Simulation summary

With PBEsol on HSE06 geometries, we obtain for Be on Si's site next to Cl on C's site in 4H-SiC (P63mc) (4H polytype, charge 0, spin 1/2, on the hexagonal site of C and the quasi-cubic site of Si, about C1 symmetry, nucleus: Cl with 3 Si at 2.21 to 2.50 Å and 1 Be at 2.23 Å, part of the defect, 2.5 Å from the atom with the most spin) (remark: the isotropic part lacks core polarization; in a test radical the isotropic part was over 25% off the all-electron value) a Fermi contact term for ³⁵Cl of 56.7 MHz and an anisotropic ³⁵Cl hyperfine parameter b (A∥ = a + 2b) of 2.06 MHz. Calculations on the transition state for F diffusion into Al/Rh-terminated RhAl(110) (the most weakly bound atom of an adsorbed layer of 10.6 F atoms/nm² (8 per cell), with the others left on the surface, between its most stable site on the surface and that 2.15 to 4.3 Å deep) with rev-vdW-DF2 (remark: the layer reconstructs the surface, and other reconstructions may be lower) yield a h_F above the clean-surface top atomic plane of -1.68 Å, a shortest F–Al distance of 1.77 Å, a shortest F–Rh distance of 2.15 Å, a d(F–F) to the nearest other atom of the adlayer of 4.17 Å and a net charge on fluorine (Bader partitioning) of -0.86 e. Calculations on a free-standing (010) slab, 0.17 nm thick, of PdSi (#62) (conduction along [001] at 300 K, thickness of 1 atomic plane) with RPBE on rescaled r2SCAN geometries (remark: not checked against measurements; as cut, the layer is separate chains rather than a bonded sheet; partly reconstructed from the ideal cut) yield a ballistic conductance normalised to width of 1.68 G₀/nm, a ballistic electrical conductance divided by cross-section area of 0.747 ×10¹⁵ S/m², a ballistic conductance per unit area relative to bulk of 1.69 and a σ/σ_bulk (same constant τ) of 0.720. With r2SCAN+rVV10 on r2SCAN geometries, we obtain for one impact of a neutral 15 eV Ar atom on O/Mo(110) (2×1), θ = 0.5 ML, threefold-hollow adsorption (0° incidence, targeted 0.1 Å from the highest atom, which is O, passing 0.10 Å from O 1.1 Å over the top and 1.65 Å from Mo level with the top, 0 K slab, when the force on the projectile peaks) (remark: not checked against measurements; one trajectory, not a mean) a relative potential energy (reference: substrate at rest, projectile far from the surface) of 6.77 eV. With r2SCAN with half a core hole, we obtain for an O atom (neighbours Ga at 1.83 Å (which has 4 O), Zn at 1.93 Å (4 O), Zn at 1.93 Å (4 O)) in amorphous 1:3:6 indium-gallium-zinc oxide (no defects, quench #7, broadening = 1 eV, energy calibrated to expt. ZnO peak) (remark: such values missed their lab check; a learned potential made the glass) an O K-edge onset energy (σ = 0.25 Mb) of 532.04 eV, an O K-edge absorption centroid position in the 528–548 eV window of 539.02 eV, an O K-edge NEXAFS peak position (1st of 2) of 534.1 eV and a hν at the 2nd of 2 O K-edge absorption maxima of 537.4 eV. With HSE06 ΔSCF on r2SCAN geometries, we obtain for the metal atom (of those within 4 Å) whose 1s level changes most at interstitial H (charge +1) in amorphous 3:1:1 indium-gallium-zinc oxide (remark: not checked against measurements; a learned potential made the glass; some sites aren't minima in HSE06; some sites include a lasting rearrangement of the glass) a dispersion (1 s.d.) of indium 3d core-level shifts among the 22 such sites occupied by indium of 0.27 eV. Calculations on a (101) superlattice of rutile TiO2 and HfO2 (1 and 3 cation planes in turn, stress-free, space group Pc) with r2SCAN+rVV10 (remark: not checked against measurements) yield a relative contribution of O orbitals to the VB edge of 0.99, a Ti contribution to the conduction band minimum of 0.88 and an O contribution to the conduction band minimum of 0.08. Calculations on the point defect Cd_N in Nb2N (#162) (most stable of the symmetry-inequivalent sites, chemical-potential limits from the pure elements or the onset of spontaneous vacancies, other compounds neglected) with RPBE on r2SCAN geometries (remark: not checked against measurements) yield a heat of solution of bulk cadmium at the Nb-rich limit of 6.35 eV and a heat of solution of bulk cadmium at the N-rich limit of 8.79 eV. Calculations on the etch step SF4(g) → F (on 1 Hf) + F (on 2 Hf) + SF2 (on 1 O), with the surface's Hf-O parted (SF4 breaking its S-F bond) on bare m-HfO2(001) surface (lateral cell area of 1.06 nm²) with r2SCAN+rVV10 (remark: not checked against measurements; no saddle was found; the surface is metastable, as it has a lower form) yield an E_TS − E_IS of 0.00 eV. With r2SCAN molecular dynamics, we obtain for one impact of a neutral 25 eV He atom on adsorbate-free W(100) (normal incidence, impact parameters 1.86 and 1.91 Å to two top-layer W atoms, slab at 0 K, depth measured from the topmost host atom, positive inward) (remark: one trajectory, not a mean) a kinetic energy of the impinging particle at a simulation time of 12.3 fs of 12.74 eV, a kinetic energy of the impinging particle at a simulation time of 14.8 fs of 16.74 eV, a kinetic energy of the impinging particle at a simulation time of 38.7 fs of 1.27 eV, a kinetic energy of the impinging particle at a simulation time of 49.2 fs of 8.89 eV, a kinetic energy of the impinging particle at a simulation time of 91.6 fs of 6.62 eV and a kinetic energy of the impinging particle at a simulation time of 149.1 fs of 2.79 eV. Calculations on an Nb atom inserted into amorphous Si3N4 (averaged over the lowest-energy site in each cell) with r2SCAN+rVV10 on r2SCAN geometries (remark: not checked against measurements; a learned potential made the glass; the guest binds to a flaw of the glass in some cells) yield a charge-state transition level (2+/3+) referenced to the VBM of 0.29 eV, a charge-state transition level (+/2+) referenced to the VBM of 1.18 eV and a charge-state transition level (0/+) referenced to the VBM of 1.76 eV. Calculations on N_O defect near the interface between amorphous SiO2 and the amorphous InGaZnO4 beneath it (d = 2.5 Å from interface 1 into a-InGaZnO4, first shell 1 Ga / 1 In / 1 Zn) with HSE06 (remark: one site in one model; a nearby site is lower; a lower state of another sort isn't counted; includes a wider rearrangement of the stack; not converged with the cell's size; an unsure charge correction; its depth differs with its charge; this method missed its lab check) yield a defect effective U parameter centered on charge state +4 of -0.09 eV. With r2SCAN+rVV10, we obtain for (001)-oriented polar orthorhombic Hf0.5Zr0.5O2 (space group Pca2_1) between short-circuited (110)-oriented molybdenum electrodes (8 cation planes thick, ordered alloy, bcc Mo strained to fit the film, abrupt single-domain model, polarization counted from cubic fluorite, with W in place of the metal of the electrode's first plane at its top interface, polarized toward the top interface, at the interface that the polarization points toward) (remark: not checked against measurements) an area-normalised count of contacts from film oxygen to electrode tungsten of 8.8 per nm², a minimum O(film)–W(electrode) interatomic distance d_min of 2.02 Å, a mean contact distance between the film's oxygen and the electrode's tungsten atoms of 2.09 Å, an area-normalised count of contacts from film zirconium to electrode tungsten of 15.1 per nm², a minimum Zr(film)–W(electrode) interatomic distance d_min of 2.82 Å and a mean contact distance between the film's zirconium and the electrode's tungsten atoms of 3.26 Å. Calculations on As in place of one Ni atom in the top plane of the ferromagnetic Ni(100) surface with rev-vdW-DF2 (remark: this method missed its lab check on pure metals) yield a reaction energy for substituting As for Ni, consuming AsH3(g) and releasing 3/2 H2(g) and ferromagnetic Ni(s) of -2.58 eV and a segregation energy relative to the equivalent site 5.2 Å below the surface (negative if this site is favored) of -1.24 eV. Calculations on Al-site vanadium in AlN (charge +1, spin 1/2, about Cs symmetry, nucleus: V with 4 N at 1.87 to 1.91 Å, part of the defect and with the most spin) with DD-PBE0 on HSE06 geometries (remark: sensitive to the k-mesh) yield a local spin population from Voronoi analysis of 0.964 electrons. Calculations on the product complex of the gas-phase protolysis MgCp2 + HCl → MgCpCl + CpH (singlet) with ωB97X-D3(BJ) yield a Mg-C bond length (bond that breaks during the reaction) of 2.62 Å, a Mg–C Mayer BO (bond cleaved in the reaction) of 0.26, a H-Cl bond length (bond that breaks during the reaction) of 2.83 Å, a H–Cl Mayer BO (bond cleaved in the reaction) of 0.00, a r_Mg–Cl (bond formed during the reaction) of 2.22 Å and a Mg–Cl Mayer BO (bond made in the reaction) of 0.89. With r2SCAN on HSE06 geometries, we obtain for a nearest-neighbor F_O–Vac_O pair in zircon-type HfSiO4 (charge 0, spin 1/2, about Cs symmetry, nucleus: Hf with 1 F at 2.06 Å and 7 O at 2.07 to 2.29 Å, 4.36 Å from the atom with the most spin) (remark: this charge is never the stable one) a local spin population from Voronoi analysis of 0.006 electrons. With optB88-vdW//rev-vdW-DF2, we obtain for the surface step SiH3Cl* → SiH3* + Cl* on the Ni termination of δ-Ni2Si(100) (cell axes b < a < c) covered beforehand with 5.7 CO per nm² (simulation cell of 1.05 nm² in the surface plane) (remark: the same calculation in rev-vdW-DF2 missed its lab check on clean surfaces' barriers; the barrier may be too high, as the path starts above the reactants' lowest state; the layer rearranges into a higher form than its reference, and a lower one may exist; no saddle was found on the path) a barrier along the proposed path, relative to the gas-phase reactant of -0.44 eV and a ΔE_max of the proposed path (covered − clean surface, gas-phase reference) of 0.61 eV. With DD-r2SCAN, we obtain for a nearest-neighbor Al_Si–B_Si pair in α-quartz SiO2 (#154) (most stable geometry for each charge state) (remark: the pair may not be bound; not checked against measurements) a minimum principal component of the elastic dipole tensor, charge state -2, Fermi level at the valence band maximum (positive for expansion) of -3.4 eV, a middle eigenvalue of the elastic dipole tensor, charge state -2, E_F at the valence band maximum (positive for lattice expansion) of -2.7 eV and a most positive principal value of the elastic dipole tensor for charge state -2, Fermi level pinned at the VBM (positive for an expansive defect) of 2.3 eV. With r2SCAN, we obtain for the Al-doped Σ7 (0001) twist grain boundary of hcp Ru (sitting substitutionally on Ru positions, solute excess counted as 0.75 solute atoms per nm²) a d_min(Al-Ru) of 2.57 Å, a Q_Bader of solute Al of 1.95 e and a normal expansion relative to the clean grain boundary of 0.00 Å. With HSE06-D3(BJ) on r2SCAN+rVV10 geometries, we obtain for ZrSSe(S-Zr-Se)/SnSe2, halfway between AbC AcB and AbC BaC, ZrSSe on top and its atoms listed from the bottom (registry given bottom first, anions in caps, strained to a shared lattice constant a) (remark: not checked against measurements; sensitive to the layer spacing, which this method didn't relax) a stacking energy with respect to AbC AcB of 13.96 meV per unit cell. With ωB97X-D3(BJ), we obtain for TaF5 + Si2H6 → Ta(SiH3)F4 + SiH3F (silylation, gas phase) an entropy of reaction at 298 K and 1 bar of 15.6 J/(mol K). With ωB97X-D3(BJ), we obtain for the gas-phase insertion In(CH3)3 + GeH2 → In(GeH2CH3)(CH3)2 an In Hirshfeld charge (product) of 0.50 e and a Ge Hirshfeld charge (product) of 0.11 e. With r2SCAN+rVV10, we obtain for the reaction O-Zr(NMe2)3* + H2O → O-Zr(NMe2)2(OH)* + HNMe2 (co-reactant's ligand exchange; following O-H* + Zr(NMe2)4 → O-Zr(NMe2)3* + HNMe2; the grafted Zr is bonded to two O and one OH of the surface) on hydroxylated m-ZrO2(001) (7.5 bridging OH nm⁻²) (periodic cell with a 1.07 nm² cross section) (remark: charges from the smooth valence density) a q_Bader(reacting Zr) at the TS of 2.59 e, a q_Bader(reacting N) at the TS of -1.29 e, a q_Bader(reacting O) at the TS of -1.32 e and a q_Bader(reacting H) at the TS of 0.62 e. With LAK on r2SCAN geometries, we obtain for a Zn atom (bonded to 4 O at 1.93 to 2.01 Å) in amorphous ternary oxide containing indium and zinc in a mole ratio of 1 to 2 (non-defective cell, melt-quench realization 3) (remark: such values missed their lab check; a learned potential made the glass) an electric quadrupole interaction constant C_Q(⁶⁷Zn) of -15.1 MHz. Calculations on the band of the C-C stretch of CH3 bonded to C (mixed with the N-C stretch of CH2 bonded to C and N; the lower in wavenumber of 2 such; 2 modes per cell) at the reacting site after the step N-H* + Hf(NEtMe)4 → N-Hf(NEtMe)3* + HNEtMe on Si(100)-(2×1), with one NH2 and one H on each dimer, and every NH2 on the same side of the row (1.2 nm² cell) with rev-vdW-DF2 (remark: the product may have lower forms) yield a harmonic band position averaged over modes with intensities as weights of 862 cm⁻¹. Calculations on an O atom (neighbours Ga at 2.01 Å (which has 5 O), Ga at 2.03 Å (5 O), In at 2.10 Å (5 O), In at 2.39 Å (6 O)) in amorphous In-Ga-Zn oxide (In:Ga:Zn = 2:3:1) (defect-free, quenched sample 8, 1 eV broadening, energy scale calibrated to ZnO's measured peak) with r2SCAN with half a core hole (remark: such values missed their lab check; a learned potential made the glass) yield an O K-edge onset energy (σ = 0.25 Mb) of 531.85 eV, an O K-edge absorption centroid position in the 528–548 eV window of 538.60 eV, an O K-edge NEXAFS peak position (1st of 4) of 534.4 eV, a hν at the 2nd of 4 O K-edge absorption maxima of 537.8 eV, an E_peak (O K-edge absorption, peak 3 of 4) of 540.0 eV and an O K-edge XANES peak energy (peak 4 of 4) of 545.4 eV. With PW6B95-D3(BJ)//ωB97X-D3(BJ), we obtain for the reaction of MoOCl4 with PH3 to form MoO(PH2)Cl3 and HCl in the gas phase (remark: the same calculation in ωB97M-V missed its lab check on activation energies) an activation enthalpy at 298 K relative to the separated reactants on the singlet surface of 53.9 kJ mol⁻¹. With RPBE//r2SCAN+rVV10, we obtain for the etch step CCl4(g) → CCl3 (on 1 Ru) + Cl (on 1 Ru), where the CCl3 is held only through its Cl, with no bond from its C to the surface (CCl4 breaking its C-Cl bond) on bare RuO2(110) (1.18 nm² cell) (remark: not checked against measurements; its electronic state is in doubt; r2SCAN+rVV10's magnetism here may be an artefact) a ΔE_ads before reaction (negative if bound) of 0.25 eV. With LC-ωPBE-D3(BJ)/SMD//B3LYP-D4, we obtain for S(O)2(OH)(OOH) + GeH(GeH3)3 → H2SO4 + GeH(GeH3)2(OGeH3) (in water) (1 M undissociated species in pure water, implicit solvent only) (remark: checked against only a few measurements) a reaction Gibbs energy Δ_rG at 25 °C of -358.9 kJ mol⁻¹. Calculations on a single zinc adatom at an A-type step, with its square microfacet, on Os(0001) with transition-state theory on RPBE with r2SCAN+rVV10's prefactor (remark: the same calculation in r2SCAN+rVV10 missed its lab check on barriers) yield a step-edge diffusion hop rate per path along the lower side of the step at 25 °C of 37000 s⁻¹, a step-edge diffusion hop rate per path along the lower side of the step at 100 °C of 1.6e+06 s⁻¹, a step-edge diffusion hop rate per path along the lower side of the step at 250 °C of 1.1e+08 s⁻¹ and a step-edge diffusion hop rate per path along the lower side of the step at 400 °C of 1.2e+09 s⁻¹. Calculations on the reaction Ge-Se + NH3 → Ge-NH2 + H-Se of one molecule with one Ge-Se bond in amorphous GeSe2 (at one 2.38 Å bond picked as typical, with the attacked Ge bonded to 4 Se, and the leaving Se to 2 Ge at an angle of 80° to the bond) with rev-vdW-DF2 on r2SCAN+rVV10 geometries (remark: not checked against measurements; a learned potential made the glass) yield an energy of the unreacted molecule adjacent to the bond vs. the isolated molecule and guest-free glass of -0.51 eV.